r2SCAN on HSE06 geometries run on rutile GeO2 (P42/mnm), Ni on Ge's site, charge -1, spin 1/2, about D2h symmetry, nucleus: Ge with 6 O at 1.81 to 1.92 Å, 3.43 Å from the atom with the most spin, mean of 4 alike finished: ⁷³Ge quadrupolar coupling constant = 29.1 MHz, Voronoi atomic spin population ρ = 0.003 electrons